First-principles data

Crystal, Symmetry, Method, Remark, Result
Hf6Co7Ga16, Fm-3m, DFT (r2SCAN), -, minimum Co–Ga interatomic distance 2.44 Å; minimum Hf–Ga interatomic distance 2.73 Å
LaRuAl₄Ge₂, P4/mmm, DFT (r2SCAN), -, formation energy -0.60 eV per atom
GdAuSn, P63mc, DFT (r2SCAN), -, ⟨V_Bader⟩(Gd) 18.5 Å^3; ⟨V_Bader⟩(Au) 27.6 Å^3; ⟨V_Bader⟩(Sn) 25.7 Å^3
BaCl₂·H₂O, Pnma, DFT (r2SCAN), -, electron occupation of the 3p subshell per chlorine atom 5.8; DOS-weighted average of E − E_VBM over occupied Cl 3p states -0.80 eV
YInGeS₄, P2₁, r²SCAN+rVV10, -, single-crystal elastic constant C11 77.6 GPa; single-crystal elastic constant C12 14.1 GPa; single-crystal elastic constant C13 14.1 GPa; single-crystal elastic constant C22 73.5 GPa; single-crystal elastic constant C23 9.5 GPa; single-crystal elastic constant C33 41.3 GPa
CaLaAg₂, Fm3̄m, DFT (r2SCAN), -, average Bader charge of Ca 1.33 e; average Bader charge of La 1.32 e; average Bader charge of Ag -1.33 e
PbUO4, Pbcm, r²SCAN shifted to the HSE06 gap with spin–orbit coupling, -, RI at 589 nm (along a) 2.37; refractive index n along [010] at λ = 589 nm 2.33; c-axis refractive index at 589 nm 2.27
NiPt₅Ag₂, I4/mmm, DFT (r2SCAN), -, avg. Im ε_inter for λ from 800 to 2500 nm 65
WMo₂Cr, F4̄3m, DFT (r2SCAN), -, CIE 1976 lightness 81; colour parameter a* -1; b* value -2; C* 2
ThCr2Si2-type LaCo₂Si₂, -, DFT (r2SCAN), "metallic, and in good metals electrons carry most of the heat", electron thermal conductivity ke at 300 K (WF law) 39 W m-1 K-1; bulk-to-shear modulus ratio 1.46; P-wave velocity VP 5.71 km/s; S-wave velocity VS 3.42 km/s; average sound velocity 3.78 km/s; Debye characteristic temperature 445 K; minimum lattice thermal conductivity κ_min 1.1 W m-1 K-1
IrZnIn₄, I4/mcm, DFT (r2SCAN), -, optical reflectivity R at 450 nm 56 %; optical reflectivity R at 550 nm 51 %; optical reflectivity R at 633 nm 48 %; optical reflectivity R at 650 nm 47 %
MgCdS₂, P4/mmm, DFT (r2SCAN), -, energy separation between the two highest valence bands 0.01 eV